{"formula": "Ga1 Rh2 Si1 Y1 (100) surface", "sg": "P4/nmm, tetragonal", "case": "4.1 Å slab", "xc": "HSE06", "calculated band gap [eV]": 0.00}
{"formula": "Ca1 Pd5 Sc4", "case": "film with its surfaces parallel to the (110) planes, thickness ≈ 9 Å, indices referred to the ordered cell, La substituted for the outermost Ca", "xc": "HSE06", "calculated band gap [eV]": 0.00}
{"formula": "Ga1 In3 P1 Sb3 (010) surface", "sg": "Cm, monoclinic", "case": "11.1 Å slab", "xc": "HSE06", "calculated band gap [eV]": 1.24}
{"formula": "Sn5 Sr1 Te6 (010) surface", "sg": "C2/m, monoclinic", "case": "6.7 Å slab", "xc": "HSE06", "calculated band gap [eV]": 0.00}
{"formula": "La1 Te4 Tl5 (100) surface", "sg": "C2/m, monoclinic", "case": "9.9 Å slab", "xc": "TASK", "calculated band gap [eV]": 2.50}
{"formula": "Al4 As1 Ga1 P4", "sg": "Cm, monoclinic", "xc": "HSE06", "calculated band gap [eV]": 2.19}
{"formula": "Sc3CP", "sg": "Cmcm", "case": "(110) surface, 6.6 Å film", "xc": "HSE03", "calculated band gap [eV]": 0.00}
{"formula": "In1 Ta3 (110) surface", "sg": "P4/mmm, tetragonal", "case": "12.1 Å slab", "xc": "HSE06", "calculated band gap [eV]": 0.00}
{"formula": "GaB2P3", "sg": "Imm2", "case": "(100) surface, 8.4 Å film", "xc": "HSE06", "calculated band gap [eV]": 1.39}
{"formula": "C1 F1 N1 S1 Sn1", "sg": "Pnma, orthorhombic", "xc": "HSE06", "calculated band gap [eV]": 3.55}
{"formula": "Al3 Cu1 Ni1 (112̄0) surface", "sg": "R3m, rhombohedral", "case": "8.3 Å slab", "xc": "mBEEF", "calculated band gap [eV]": 0.00}
{"formula": "Ru1 Sc1 Ta2", "sg": "Immm, orthorhombic", "xc": "r2SCAN", "calculated band gap [eV]": 0.00}
{"formula": "Hf1 Nb1 Sn1 (001) surface", "sg": "I4/mmm, tetragonal", "case": "7.6 Å slab", "xc": "PBEsol+DMFT", "calculated band gap [eV]": 0.00}
{"formula": "C1 Mo1 W1 (101̄0) surface", "sg": "P3̄m1, trigonal", "case": "5.3 Å slab", "xc": "HSE06", "calculated band gap [eV]": 0.00}
{"formula": "As1 Ca1 P2", "sg": "P1̄, triclinic", "xc": "HSE06", "calculated band gap [eV]": 0.40}
{"formula": "Co1 Fe1 Ni1 (001) surface", "sg": "Pnma, orthorhombic", "case": "7.4 Å slab", "xc": "HISS", "calculated band gap [eV]": 0.00}